bare (110)-oriented molybdenum surface, surface Mo atom (bonded to 10 Mo, and to O of the adsorbate; 0.1 Å above the adsorbate-free surface's top heavy atom; one of 2 alike) beside intact adsorbed HCHO, coverage 0.89 per nm² by r2SCAN ΔSCF on r2SCAN+rVV10 geometries => binding energy of the Mo 3d5/2 photoemission line (zero at the Fermi level, calibrated using one measured line) 227.86 eV, Mo 3d5/2 relative binding energy (substrate line set to zero) -0.03 eV, initial-state Mo 3d5/2 chemical shift referenced to the substrate signal 0.12 eV, final-state component of the Mo 3d5/2 CLS (referenced to the substrate line) -0.15 eV
hydroxylated m-HfO₂(1̄11) with terminal and bridging OH coverages of 2.3 and 2.3 nm⁻², Mo atom (bonded to 4 N, and to 2 O of the surface) of intact adsorbed Mo(NtBu)2(NMe2)2, coverage 0.57 per nm² by HSE06 ΔSCF on r2SCAN+rVV10 geometries (remark: its lab check passed, but had no case like this; its calibration, in a metal, may not carry over; less sure for a transition metal in a compound) => Mo 3d5/2 core-level binding energy (CLBE, from the surface's pre-adsorption vacuum level, aligned to one measured peak) 235.92 eV
unpassivated germanium (100) in the p(2×2) tilted-dimer structure, Mo atom (bonded to O and 4 Cl) of intact adsorbed MoOCl4, coverage 0.78 per nm² by HSE06 ΔSCF on r2SCAN+rVV10 geometries (remark: its lab check passed, but had no case like this; its calibration, in a metal, may not carry over; at best metastable, as a reacted form is lower; less sure, as electrons probably drifted into a level that the hole pulls down; less sure for a transition metal in a compound) => Mo 3d5/2 core-level binding energy (CLBE, from the surface's pre-adsorption vacuum level, aligned to one measured peak) 235.51 eV
0.25 ML O(hcp)/Ru(0001)-(2×2), Mo atom (bonded to 3 C, and to O and 3 Ru of the surface) of intact adsorbed Mo(C6H6)2, coverage 0.99 per nm² by RPBE ΔSCF on r2SCAN+rVV10 geometries (remark: its lab check passed, but had no case like this; partly dissociated, with a bond stretched by over 18%; its calibration, in a metal, may not carry over; at best metastable, as a reacted form is lower; a bond of the surface opens; less sure for a transition metal in a compound) => binding energy of the Mo 3d5/2 photoemission line (zero at the Fermi level, calibrated using one measured line) 228.03 eV
m-HfO₂(010) between two Mo(110) contacts (5.6 extra O/nm²), Mo atom (bonded to 1 O at 2.03 Å, 8 Mo at 2.51 to 3.23 Å and 1 Y at 3.56 Å; bonded to the added Y; in the electrode's outer plane) at Y on Hf's site (3.0 Å into the monoclinic HfO2(010) from the electrode's outer plane) in a stack by LAK ΔSCF on r2SCAN geometries (remark: atoms' shifts narrowly missed their lab check; one small model of the interface; atoms move off their sites) => Mo 3d5/2 CEBE (zero at E_F, scale calibrated to one measured line) 227.94 eV, Mo 3d BE shift vs. the mean BE inside the defect-free electrode -0.25 eV
bare (111)-oriented copper surface, Mo atom (in Cl2MoO; bonded to O and 2 Cl, and to 4 Cu of the surface) of the adsorbed product of the step MoO2Cl2 → MoOCl2* + O*, coverage 1.14 per nm² by RPBE ΔSCF on r2SCAN+rVV10 geometries (remark: its lab check passed, but had no case like this; not fully relaxed in its magnetic state; its calibration, in a metal, may not carry over; the product may have lower forms; less sure for a transition metal in a compound) => binding energy of the Mo 3d5/2 photoemission line (zero at the Fermi level, calibrated using one measured line) 228.83 eV
(101̄0) surface of AlN with one NH₂ group bound to each outermost aluminum atom and one hydrogen atom to each outermost nitrogen atom, Mo atom (bonded to 2 O and 2 Cl, and to 2 N of the surface) of intact adsorbed MoO2Cl2, coverage 1.08 per nm² by PBEsol ΔSCF on r2SCAN+rVV10 geometries (remark: its lab check passed, but had no case like this; its calibration, in a metal, may not carry over; less sure, as electrons probably drifted into a level that the hole pulls down; functionals disagree widely; less sure for a transition metal in a compound) => Mo 3d5/2 core-level binding energy (CLBE, from the surface's pre-adsorption vacuum level, aligned to one measured peak) 235.59 eV
Mo(110)/a-Al₂O₃/Mo(110) stack with 6.2 extra O atoms per nm², Mo atom (bonded to 1 O at 2.47 Å, 1 Cl at 2.48 Å and 9 Mo at 2.53 to 3.23 Å; bonded to the added Cl; in the electrode's outer plane) at interstitial Cl (2.2 Å into the amorphous Al2O3 from the electrode's outer plane) in a stack by LAK ΔSCF on r2SCAN geometries (remark: atoms' shifts narrowly missed their lab check; one small model of the interface; the stack has a lower, rebuilt form; includes a wider rearrangement of the stack) => Mo 3d5/2 CEBE (zero at E_F, scale calibrated to one measured line) 227.92 eV, Mo 3d BE shift vs. the mean BE inside the defect-free electrode -0.20 eV
bare Rh(111), Mo atom (in Cl3MoO; bonded to O and 3 Cl, and to 3 Rh of the surface) of the adsorbed product of the step MoOCl4 → MoOCl3* + Cl*, coverage 1.01 per nm² by PBEsol ΔSCF on r2SCAN+rVV10 geometries (remark: its lab check passed, but had no case like this; its calibration, in a metal, may not carry over; the product may have lower forms; less sure for a transition metal in a compound) => binding energy of the Mo 3d5/2 photoemission line (zero at the Fermi level, calibrated using one measured line) 229.16 eV